Calculated properties

quartz (SiO2) (P3_221), Hf_{Si}–Li_{i} pair, charge +1, atom: O with 1 Si at 1.63 Å, 1 Hf at 1.97 Å and 1 Li at 1.98 Å, 2.0 Å from the defect / r²SCAN ΔSCF (remark: such values missed their lab check) / O 1s binding energy shift with respect to the pristine bulk: 0.56 eV / initial-state contribution to the O 1s core-level shift relative to the perfect crystal: 1.10 eV / final-state relaxation contribution to the O 1s BE shift from the perfect-lattice value: -0.54 eV
bond scission in CH3O* yielding CH3* + O* on Si-terminated HfSi(210) (axes chosen so that b < c < a) / harmonic transition-state theory on rev-vdW-DF2 (remark: this method missed its lab check on barriers; a structure isn't fully relaxed) / log₁₀ of the forward rate constant kf (s⁻¹) at 200 °C: -0.5 / log₁₀ of the forward rate constant kf (s⁻¹) at 300 °C: 1.8 / log₁₀ of the forward rate constant kf (s⁻¹) at 400 °C: 3.5 / lg(k_rev/s⁻¹) at 300 °C, site-normalised, unit coverages: -5.2
HfO2 (Pca21), Y on Hf's site next to a vacancy of O, charge +2, spin 1/2, on the O site with 3 Hf at a mean 2.10 Å, about C1 symmetry, nucleus: O with 2 Hf at 2.11 to 2.13 Å, 1 O at 2.30 Å and 1 Y at 2.34 Å, with the most spin / HSE (remark: the electron may be partly the host's own) / smallest-magnitude principal value of the ¹⁷O hyperfine tensor: 34.4 MHz / oxygen-17 hyperfine interaction tensor eigenvalue with the middle absolute value: 35.8 MHz / largest-magnitude principal value of the ¹⁷O hyperfine tensor: -240 MHz / core-polarisation term of the isotropic ¹⁷O HFCC: 78.5 MHz
grain-boundary diffusion of Ti in the bcc Mo Σ13 (510)[001] symmetric tilt boundary / RPBE (remark: the same calculation in r2SCAN missed its lab check) / energy of Ti in the substitutional position above its ground-state configuration there: 0.00 eV / ΔE(Ti_Mo–V_Mo) vs. the lowest-energy Ti configuration there: 1.15 eV / relative energy of the Ti interstitial or interstitialcy, referenced to the most stable Ti state there: 1.44 eV
aqueous-phase ligand substitution step [Ru(C2H3N3)(H2O)5]²⁺ + C2H3N3 ⇄ [Ru(C2H3N3)2(H2O)4]²⁺ + H2O, ligand, in any protonation state: 1,2,4-triazole / PBE0-D3(BJ)/SMD//B3LYP-D4 with 12 explicit outer waters (remark: the same calculation in ωB97M-V/SMD missed its lab check; the method's mean absolute error on like measurements is 3.3 log units) / log10 of the complex formation constant at 25 °C: 9.4
Zr2Al2O7 glass, one H2 molecule, at one cell's bottleneck, in a ring of 2 Al, 3 Zr and 5 O atoms, centred 1.23 Å from the nearest atom of the undisturbed glass, closest contact H to O 1.71 Å / r²SCAN on r²SCAN+rVV10 geometries (remark: not checked against measurements; a learned potential made the glass; bonds of the glass change; for the intact gas, which may also react with the glass; one of the path's saddles is unconfirmed, so the barrier may be too low; a lower path may be missing) / permeation activation energy EP (maximum along the most favorable pathway through the glass, measured from the free gas): 2.35 eV / migration barrier from the lowest-energy site to the highest saddle point on the most favorable path through the glass: 1.86 eV
Ge on Ru's site in amorphous Ru46W28N26, mean over sites / PBEsol on r²SCAN geometries (remark: not checked against measurements; a learned potential made the glass; only 1 site gave a value; sites were chosen for an easy hop of the host's atom) / barrier to jump into a neighbouring Ru vacancy: 0.13 eV / difference in vacancy-mediated diffusion activation energy from Ru self-diffusion, taken as barrier difference less vacancy binding energy: -0.82 eV
amorphous Ga-Zn-O with Ga:Zn = 2:1, Zn atom (bonded to 4 O at 1.95 to 2.19 Å), defect-free quenched configuration #8 / r²SCAN (remark: such values missed their lab check; a learned potential made the glass) / QCC C_Q for Zn-67: 26.1 MHz / electric-field-gradient (EFG) asymmetry η: 0.73
amorphous In-Ga-O with In:Ga = 1:2, O atom (neighbours Ga at 1.83 Å (which has 4 O), Ga at 1.86 Å (4 O), In at 2.17 Å (5 O); 2.64 Å from the defect) at an O vacancy (charge 0; the missing O was bonded to 2 In and 2 Ga; nearest metals Ga at 1.5 Å, In at 1.8 Å, In at 2.2 Å, Ga at 2.5 Å and Ga at 3.7 Å) / r²SCAN (remark: such values missed their lab check; a learned potential made the glass) / electric quadrupole coupling constant C_Q of the O-17 nucleus: 5.50 MHz / electric-field-gradient (EFG) asymmetry η: 0.37
titanium boride (TiB2) (P6/mmm), structure type AlB2, shear plane (0001), shear direction [1-100], other σij = 0 / r²SCAN (remark: not checked against measurements) / engineering shear strain γm corresponding to the stress maximum: 31.5 %
In-Ga-Zn oxide (amorphous, 4:1:1 metal atomic ratio), O atom (neighbours Zn at 2.05 Å (which has 4 O), In at 2.15 Å (5 O), In at 2.16 Å (6 O), In at 2.41 Å (6 O); 2.56 Å from the defect) at an O vacancy (charge +2; the missing O was bonded to 3 In and 2 Zn; nearest metals In at 2.3 Å, Zn at 2.5 Å, In at 2.5 Å, Zn at 2.5 Å and In at 2.6 Å), 1 eV line broadening, absolute energy scale set by the measured peak of ZnO / r²SCAN with half a core hole (remark: not checked against measurements; a learned potential made the glass; includes a lasting rearrangement of the glass) / O K-edge absorption cross section at the 1st of 2 peaks: 1.47 Mb / O K-edge absorption cross section at the 2nd of 2 peaks: 0.97 Mb
HfSiO4 (I41/amd), Ti on Hf's site next to a vacancy of O, charge -2, spin 1, about Cs symmetry, nucleus: Ti with 6 O at 2.21 to 2.55 Å, part of the defect and with the most spin / PBEsol on HSE06 geometries (remark: not checked against measurements) / ⁴⁷Ti QCC: -16.7 MHz
GaAs (F-43m) with B replacing 3.12% of the Ga atoms (6.9×10²⁰ cm⁻³), neutral dopants in a periodic supercell, undoped r2SCAN lattice parameters, without SOC / r²SCAN (remark: not checked against measurements) / change in energy on doping of the lowest level arising from the conduction band edge splitting: -0.108 eV / spectral weight of the lowest level formed by splitting of the conduction band edge Ec: 89 % / doping-induced energy shift of the second level from the bottom of the split CB edge manifold: 0.320 eV / Bloch spectral weight of the next-to-lowest level of the split CB edge: 10 %
WC (P-6m2), WC-type structure, in biaxial tension in (0001), equal strains in the plane, free along its normal / r²SCAN (remark: past the first instability in r2SCAN) / energy relative to the unstrained crystal at 16% in-plane biaxial strain: 1028.0 meV per atom / energy relative to the unstrained crystal at 18% in-plane biaxial strain: 1237.3 meV per atom / energy relative to the unstrained crystal at 20% in-plane biaxial strain: 1450.6 meV per atom / energy relative to the unstrained crystal at 22% in-plane biaxial strain: 1661.5 meV per atom
gas-phase conversion of IrCl(CO)3 to Ir(OOH)(CO)3 via protonolysis by H2O2 with release of HCl / transition-state theory with Eckart tunneling on ωB97M-V//ωB97X-D3(BJ) (remark: this method missed its lab check on rates) / base-10 logarithm of the limiting high-pressure rate constant k∞ in cm³ molecule⁻¹ s⁻¹ at 100 °C: -23.1 / base-10 logarithm of the limiting high-pressure rate constant k∞ in cm³ molecule⁻¹ s⁻¹ at 200 °C: -21.4 / base-10 logarithm of the limiting high-pressure rate constant k∞ in cm³ molecule⁻¹ s⁻¹ at 300 °C: -20.2 / base-10 logarithm of the limiting high-pressure rate constant k∞ in cm³ molecule⁻¹ s⁻¹ at 400 °C: -19.4
Cl adatom on Rh(211) precovered with 5.6 Cl atoms per nm², cell cross-section 1.07 nm^2 / RPBE//rev-vdW-DF2 (remark: the same calculation in rev-vdW-DF2 missed its lab check on clean surfaces) / surface binding energy of the adsorbate, Eb (negative if bound): -2.14 eV / change in E_ads with respect to the pristine surface (positive = less strongly bound): 1.26 eV
gallium nitride (GaN), Ca_{Ga}–Mn_{Ga} pair, total spin moment of 4 μB in the -1 charge state and 5 μB in the -2 charge state / DD-r²SCAN (remark: the pair isn't bound at some charges; such values missed their lab check) / lattice relaxation energy in charge state -1, starting from the relaxed structure of charge state -2: 0.70 eV / Huang–Rhys factor on the q = -1 potential energy surface, starting from the q = -2 structure: 13 / effective phonon energy ħΩ in charge state -1, along the -1/-2 configuration coordinate: 49 meV / lattice relaxation energy in charge state -2, starting from the relaxed structure of charge state -1: 0.76 eV / Huang–Rhys factor on the q = -2 potential energy surface, starting from the q = -1 structure: 15 / effective phonon energy ħΩ in charge state -2, along the -1/-2 configuration coordinate: 47 meV
gas-phase ligand exchange between ReF6 and TiCl4 to form ReClF5 and TiCl3F / PW6B95-D3(BJ)//ωB97X-D3(BJ) (remark: not checked against measurements; strong spin-orbit coupling is left out) / enthalpy of TS 1 of 2 at 298 K relative to the separated reactants, doublet surface: 50.9 kJ/mol
V_N–H complex near the SiO2/GaN(1-100) interface, 0.5 Å from interface 1 on the GaN side / HSE (remark: one site in one model; the defect moves or rebonds away from this site; includes a wider rearrangement of the stack; its depth differs with its charge; not checked against measurements) / H binding energy, interstitial reference 5.7 Å into the GaN (positive = bound), EF at the GaN midgap: 1.33 eV
GaF3(01-12) at its fivefold site, ligand transfer F* + AlCl(CH3)2 → Cl* + AlF(CH3)2, which hands Cl to a top Ga atom (originally bonded to 5 F; already with 1 Cl in place of as many F), 2.01 nm² cell / RPBE//r²SCAN+rVV10 (remark: not checked against measurements; other bonds change too; the ligand ends on another atom) / overall reaction energy, separated reactants to separated products: -0.62 eV
Cl on O's site in amorphous InGaZnO4 of low density (5.24 g/cm³), Fermi level at the conduction band minimum, against ½Cl2 and ½O2 / r²SCAN (remark: a learned potential made the glass; not checked against measurements) / std. dev. of formation energy over sites, q = +1: 0.28 eV
reaction Ir(EtCp)(chd)* → Ir(chd)* + (EtCp)* on Ir(211), chd: 1,3-cyclohexadiene / RPBE//rev-vdW-DF2 (remark: an adsorbate's ring lies on the surface, and has nearly left its metal) / energy barrier for the surface reaction from the adsorbed initial state: 0.08 eV
amorphous Ga-Zn-O with Ga:Zn = 1:1, Zn atom (bonded to 4 O; 2.92 Å from the defect) at an O vacancy with one H 4.0 Å away (charge -1; as H on metal; the missing O was bonded to 2 Ga and 2 Zn; the metals nearest to the vacant site are Ga at 1.3 Å, Zn at 1.8 Å, Zn at 2.1 Å, Zn at 3.2 Å and Zn at 3.4 Å) / LAK on r²SCAN geometries (remark: such values missed their lab check; a learned potential made the glass; metals trap two of the electrons) / QCC C_Q for Zn-67: -29.5 MHz
SiH3 on CoSi2(111) with Si termination and an Cl precoverage of 9.0 per nm², cell cross-section 1.12 nm^2 / optB88-vdW//rev-vdW-DF2 (remark: the same calculation in rev-vdW-DF2 missed its lab check on clean surfaces; the layer rearranges into a higher form than its reference, and a lower one may exist; may include a further rebuilding of the surface) / ΔEf [SiH4(g)/H2(g) reference]: 0.67 eV / change in E_ads with respect to the pristine surface (positive = less strongly bound): 1.48 eV
a shorted capacitor of tetragonal (P4mm) PbZr0.5Ti0.5O3 (001) between Rh-ended RhAl(001) electrodes, 16 cation planes thick, ending in (Zr,Ti)O2 below and PbO above, ordered alloy, CsCl-type RhAl strained to fit the film, abrupt single-domain model, at the bottom electrode / LDA on r²SCAN+rVV10 geometries (remark: the same calculation in r2SCAN+rVV10 missed its lab check; the electrode is strained by up to 5.2%; a band edge is near the Fermi level in r2SCAN+rVV10, so carriers may spill into the film; includes any change in the interface's bonding) / ΔφBn on switching P from pointing toward the electrode to pointing away from it: 1.38 eV
C (Fd-3m), Al on C's site next to N on C's site, charge +1, spin 1/2, about Cs symmetry, nucleus: C with 4 C at 1.52 to 1.55 Å, 2.36 Å from the atom with the most spin, mean of 2 alike, the lower in isotropic coupling's size of 2 such / HSE (remark: probably depends on the cell's size) / ¹³C Fermi contact term a: 7.08 MHz / anisotropic ¹³C HFC A_aniso (A∥ = A_iso + 2A_aniso): 3.28 MHz / Voronoi atomic spin population ρ: 0.022 electrons / net s-electron spin within the atom's projector augmented-wave sphere: 0.002 electrons / p contribution to the site's PAW-sphere spin magnetisation: 0.017 electrons
Ta-Al compound TaAl3 (I4/mmm), D0_22, uniaxial-stress compression along [110], lateral stresses relaxed to zero / RPBE (remark: past the first instability in r2SCAN) / compressive load per unit instantaneous area at 14% axial shortening: 75.1 GPa / compressive load per unit instantaneous area at 16% axial shortening: 94.3 GPa / compressive load per unit instantaneous area at 18% axial shortening: 116.6 GPa / compressive load per unit instantaneous area at 20% axial shortening: 142.5 GPa / compressive load per unit instantaneous area at 22% axial shortening: 172.5 GPa / compressive load per unit instantaneous area at 24% axial shortening: 206.4 GPa
MgO (Fm-3m), Zr on Mg's site, charge +1, 1 unpaired electron / r²SCAN / d(Zr–O) for the 2 closest O atoms: 2.11 Å / Zr–O bond-stretching force constant (2 nearest O neighbours): 7.2 eV/Å² / Zr–O distance (3rd to 6th nearest O atoms): 2.19 Å / Zr–O stretching force constant for the 3rd to 6th nearest O atoms: 7.1 eV/Å²
CoCp2 adsorbed on Co/Si-terminated CoSi(100) precovered with 2.6 N(CH3)2 per nm², cell cross-section 1.56 nm^2 / rev-vdW-DF2 / Bader charge on the adsorbate (net): 0.10 e / adsorption-induced work function change: -0.48 eV / harmonic ν_max of the adsorbate: 3152 1/cm
HfO2:Al,Ta (6.25 and 6.25 cat%, respectively) in the monoclinic P21/c phase, Hf28Al2Ta2O64 SQS supercell, one configuration, matched to the polar phase's (001) plane at 0% biaxial strain, own lowest-energy orientation / r²SCAN (remark: not checked against measurements) / ΔE vs. polar Pca21 film: -39.6 meV per formula unit
gaseous YCl2(NEtMe), name: dichloro(ethylmethylamido)yttrium / binary-encounter-Bethe (BEB) theory on G0W0 levels//ωB97X-D3(BJ) (remark: not checked against measurements) / peak value of the total electron ionisation cross-section Q_ion: 22.9 Å² / electron energy at the ionization cross section maximum: 70 eV
bare SrO-terminated tetragonal SrTiO3(001) after adsorption of 5.0 HF per nm², reaction HF(g) → HF(surface, split or whole), 1.21 nm^2 surface supercell / rev-vdW-DF2//r²SCAN+rVV10 (remark: not checked against measurements; a rebuilt layer, which a real surface needn't reach) / average reaction energy from zero to this coverage: -1.86 eV / mean reaction energy between 2.5 nm⁻² and this coverage: -1.64 eV